Simulation summary

We ran r2SCAN+SOC on L12 ZnPt3 (remark: doubtful) and found that its density of states within about 0.2 eV of the Fermi level is 0.882 states/eV per atom.

When TaPd2 (space group Cmcm, no. 63) (biaxially strained by +1.6% in the (001) plane, cell otherwise fixed) is calculated with LDA, the density of states within about 0.2 eV of the Fermi level is 0.703 states/eV per atom, the energy relative to the unstrained cell is 13.75 meV/atom and the mean in-plane stress, positive in tension is 8.552 GPa.